First-principles data

## Cs2KBiBr6 (I4/m, tetragonal), gap: HSE06, wavelength: 805, thickness: 500
an independent-particle absorption spectrum with spin-orbit coupling (PBE, with HSE06's shift) results
constringence including spin-orbit effects: 11.6

## AgZnVO4 (Pc, monoclinic)
DFT (r2SCAN) results
magnetic moment: 0.00 μ_B/atom

## CsAuI4 (P2_1/c, monoclinic)
r²SCAN+rVV10 results
magnetic moment: 0.00 μ_B/atom

## chalcopyrite CuBS2
DFT (r2SCAN) results
average volume per atom: 14.1 A^3/atom

## MnFeO2(OH)2 (Fdd2, orthorhombic)
r²SCAN+U results
max. atomic moment: 3.90 Bohr magnetons
μ0M: 0.17 T
energy change from FM to the most stable non-FM ordering: -124.8 meV per magnetic atom

## cubic CsMnF3 (Pm-3m, cubic)
r²SCAN+U results
density: 5.00 g/cc
decomposition energy ΔEd (compound minus competing phases): -15 meV/atom

## Sr2TiO4(010) slab (P2_1/c, monoclinic)
DFT (r2SCAN) results
specific surface energy: 0.84 J/m²

## TlIn3Se4 (P4/nbm, tetragonal)
DFT (PBEsol) results
average volume per atom: 26.8 A^3/atom

## NaCo2As2 (I4/mmm, tetragonal)
DFT (r2SCAN) results
enthalpy of formation: -0.30 eV per atom

## AcPt2Al3 (C2/m, monoclinic)
DFT (r2SCAN) results
average volume per atom: 19.7 A^3/atom

## Bi2VO5 (I4mm, tetragonal)
r²SCAN+U results
computed energy gap: 1.52 eV

## BaCaSn (Pnma, orthorhombic)
r²SCAN+rVV10 results
enthalpy of formation: -0.84 eV per atom